Computed values

Q: What does TASK give for a Si vacancy with added H near the interface of amorphous SiO2 on amorphous InGaZnO4 (z = 1.8 Å into amorphous SiO2, with z = 0 at interface 1) (remark: one site in one model; a metastable level in HSE06; includes a wider rearrangement of the stack; the same calculation in HSE06 missed its lab check)?
A: The (0/-1) charge transition level above the VBM of amorphous InGaZnO4 is 1.12 eV.